Compound	Space group	Case	Method	Remark	Result
AlO	Imm2	-1% (010) biaxial strain	GGA-PBEsol	-	hole conductivity effective mass (directional harmonic mean) 1.348 mₑ; E$_{strain}$ 2.395 meV/atom; average of the two in-plane principal stresses (tension taken as positive) -2.482 GPa
ordered Sn$_{2.5}$Si$_{0.5}$N$_{4}$	R$\bar{3}$m	same cell size and shape as Sn$_{5}$GeN$_{8}$	AM05	doubtful: the gap is so narrow that the bands may be inverted	hole conductivity effective mass (directional harmonic mean) 0.792 mₑ
NaScSe$_{2}$	P3m1	-	TASK	doubtful	hole conductivity effective mass (directional harmonic mean) 0.507 mₑ
ordered In$_{0.6}$Al$_{0.2}$Ga$_{0.2}$P$_{0.4}$As$_{0.6}$	Pm	-	GGA-PBEsol	doubtful: the gap is so narrow that the bands may be inverted	hole conductivity effective mass (directional harmonic mean) 0.070 mₑ
C$_{8}$H$_{8}$O$_{2}$S$_{2}$	P$\bar{1}$	-	HSE06+D3	doubtful	hole conductivity effective mass (directional harmonic mean) 3.198 mₑ
ordered Cd$_{0.5}$Hg$_{0.5}$GeP$_{1.5}$As$_{0.5}$	P1	same cell size and shape as ZnHgGe$_{2}$P$_{3}$As	GGA-PBEsol	-	hole conductivity effective mass (directional harmonic mean) 0.107 mₑ
RaPdCl$_{6}$	R$\bar{3}$m	-	r²SCAN	-	hole conductivity effective mass (directional harmonic mean) 1.587 mₑ; shear modulus (VRH average) 11.56 GPa; Young's modulus (Voigt–Reuss–Hill average) 30.20 GPa; C11 32.73 GPa; C12 17.44 GPa
In$_{5}$BiS$_{9}$	Cm	-	rev-vdW-DF2	doubtful	hole conductivity effective mass (directional harmonic mean) 1.153 mₑ